We ran r²SCAN on the half-Heusler ScPtSn(110) surface (4.5 Å film) and found that its surface energy is 1.3 J/m².
We ran PBEsol on Ti5Ru4Ga in #123 (remark: doubtful) and found that its density of states within about 0.2 eV of the Fermi level is 0.481 states/eV per atom.